With SevenNet-l3i5 (machine-learned potential), we obtain for MoHfP2 [#164] a volume of 16.6 Å³/atom.
Calculations on Al3PAs2 [P3m1] (+2.4% biaxial strain in the (0001) plane) with GFN1-xTB (tight binding) yield a volume of 22.2 Å³/atom.